Computed values

Within RPBE on rescaled r²SCAN geometries, the N–vacancy complex in Pd in Fm-3m (vacancies in equilibrium, under 1 bar of N2, if no compound forms) (remark: not checked against measurements; run without spin, though r2SCAN would give the crystal moments) is found to have a common logarithm of the equilibrium N-to-host atom ratio in solid solution at 100 °C of -35.4, a common logarithm of the equilibrium N-to-host atom ratio in solid solution at 400 °C of -21.2 and a common logarithm of the equilibrium N-to-host atom ratio in solid solution at 800 °C of -14.6. Within PBEsol on rescaled RPBE geometries, a N interstitial defect in Co in Fm-3m (ferromagnetic, under 1 bar each of NH3 and H2, if no compound forms) (remark: the same calculation in RPBE missed its lab check on heats of solution) is found to have a common logarithm of the equilibrium N-to-host atom ratio in solid solution at 100 °C of -7.1 and a common logarithm of the equilibrium N-to-host atom ratio in solid solution at 400 °C of -3.4. Within r²SCAN on rescaled RPBE geometries, a N interstitial defect in Fe in Im-3m (ferromagnetic, under 1 bar of N2, if no compound forms) (remark: the same calculation in RPBE missed its lab check on heats of solution; this functional tends to overestimate metals' moments) is found to have a common logarithm of the equilibrium N-to-host atom ratio in solid solution at 800 °C of -2.4. N trapped at a vacancy in Nb in Im-3m (vacancies in equilibrium, under 1 bar of N2, if no compound forms) was studied in r²SCAN+rVV10 on rescaled r²SCAN geometries (remark: not checked against measurements; beyond the dilute limit, so only a formal value), where its common logarithm of the equilibrium N-to-host atom ratio in solid solution at 100 °C equals 1.3, its common logarithm of the equilibrium N-to-host atom ratio in solid solution at 400 °C equals -0.6 and its common logarithm of the equilibrium N-to-host atom ratio in solid solution at 800 °C equals -1.5. Within RPBE, a N interstitial defect in Ni in Fm-3m (ferromagnetic, under 1 bar of N2, if no compound forms) (remark: this method missed its lab check on heats of solution) is found to have a common logarithm of the equilibrium N-to-host atom ratio in solid solution at 100 °C of -19.7, a common logarithm of the equilibrium N-to-host atom ratio in solid solution at 400 °C of -13.0 and a common logarithm of the equilibrium N-to-host atom ratio in solid solution at 800 °C of -9.8. The N–vacancy complex in Mo in Im-3m (vacancies in equilibrium, under 1 bar of N2, if no compound forms) was studied in PBEsol on rescaled r²SCAN geometries (remark: not checked against measurements), where its common logarithm of the equilibrium N-to-host atom ratio in solid solution at 100 °C equals -21.5, its common logarithm of the equilibrium N-to-host atom ratio in solid solution at 400 °C equals -13.6 and its common logarithm of the equilibrium N-to-host atom ratio in solid solution at 800 °C equals -9.8. Within PBEsol on rescaled r²SCAN geometries, the N–vacancy complex in Zr in P6_3/mmc (vacancies in equilibrium, under 1 bar each of NH3 and H2, if no compound forms) (remark: not checked against measurements; a site further from the vacancy may bind it more; beyond the dilute limit, so only a formal value) is found to have a common logarithm of the equilibrium N-to-host atom ratio in solid solution at 100 °C of 7.8, a common logarithm of the equilibrium N-to-host atom ratio in solid solution at 400 °C of 5.3 and a common logarithm of the equilibrium N-to-host atom ratio in solid solution at 800 °C of 4.3. Within r²SCAN+rVV10 on rescaled r²SCAN geometries, a N interstitial defect in Al3Sc in Pm-3m (under 1 bar of N2, if no compound forms) (remark: not checked against measurements; beyond the dilute limit, so only a formal value) is found to have a common logarithm of the equilibrium N-to-host atom ratio in solid solution at 100 °C of 6.0, a common logarithm of the equilibrium N-to-host atom ratio in solid solution at 400 °C of 1.3 and a common logarithm of the equilibrium N-to-host atom ratio in solid solution at 800 °C of -0.8. Within RPBE on rescaled r²SCAN geometries, a N interstitial defect in AlTi in P4/mmm (under 1 bar each of NH3 and H2, if no compound forms) (remark: not checked against measurements; run without spin, though r2SCAN would give the crystal moments; beyond the dilute limit, so only a formal value) is found to have a common logarithm of the equilibrium N-to-host atom ratio in solid solution at 100 °C of 16.8, a common logarithm of the equilibrium N-to-host atom ratio in solid solution at 400 °C of 9.7 and a common logarithm of the equilibrium N-to-host atom ratio in solid solution at 800 °C of 6.6. A N interstitial defect in Ti in P6_3/mmc (under 1 bar each of NH3 and H2, if no compound forms) was studied in RPBE on rescaled r²SCAN geometries (remark: the same calculation in r2SCAN missed its lab check on heats of solution; beyond the dilute limit, so only a formal value), where its common logarithm of the equilibrium N-to-host atom ratio in solid solution at 100 °C equals 40.1, its common logarithm of the equilibrium N-to-host atom ratio in solid solution at 400 °C equals 22.7 and its common logarithm of the equilibrium N-to-host atom ratio in solid solution at 800 °C equals 14.9. A N interstitial defect in RhSi in Pnma (under 1 bar each of NH3 and H2, if no compound forms) was studied in r²SCAN+rVV10 on rescaled r²SCAN geometries (remark: not checked against measurements), where its common logarithm of the equilibrium N-to-host atom ratio in solid solution at 100 °C equals -35.3, its common logarithm of the equilibrium N-to-host atom ratio in solid solution at 400 °C equals -19.2 and its common logarithm of the equilibrium N-to-host atom ratio in solid solution at 800 °C equals -11.6. A N interstitial defect in Ru in P6_3/mmc (under 1 bar each of NH3 and H2, if no compound forms) was studied in r²SCAN+rVV10 on rescaled r²SCAN geometries (remark: the same calculation in r2SCAN missed its lab check on heats of solution), where its common logarithm of the equilibrium N-to-host atom ratio in solid solution at 100 °C equals -31.1, its common logarithm of the equilibrium N-to-host atom ratio in solid solution at 400 °C equals -16.7 and its common logarithm of the equilibrium N-to-host atom ratio in solid solution at 800 °C equals -9.8. Within r²SCAN+rVV10 on rescaled r²SCAN geometries, the N–vacancy complex in V in Im-3m (vacancies in equilibrium, under 1 bar of N2, if no compound forms) (remark: not checked against measurements; run without spin, though r2SCAN would give the crystal moments; a site further from the vacancy may bind it more; beyond the dilute limit, so only a formal value) is found to have a common logarithm of the equilibrium N-to-host atom ratio in solid solution at 100 °C of 3.9, a common logarithm of the equilibrium N-to-host atom ratio in solid solution at 400 °C of 0.5 and a common logarithm of the equilibrium N-to-host atom ratio in solid solution at 800 °C of -1.0.